{"compound": "rhombohedral LaAlO3", "space_group": "R-3c, rhombohedral", "system": "defect pair of a substitutional strontium impurity at the lanthanum site and a substitutional strontium impurity at the lanthanum site", "method": "DFT-HSE06", "pairing energy (EF = Ev + Eg/2, isolated defects minus complex) [eV]": -0.12, "pairing energy (n-type limit, EF = Ec, isolated defects minus complex) [eV]": -0.12}